Calculated properties

With DFT (r2SCAN), we obtain for BaFeAl3 [Pm-3m] a mean atomic volume of 21.1 Å³ per atom.
Calculations on hexagonal BaAs2O6 [#193] with DFT (r2SCAN) yield a r²SCAN energy gap without spin-orbit interaction of 4.30 eV.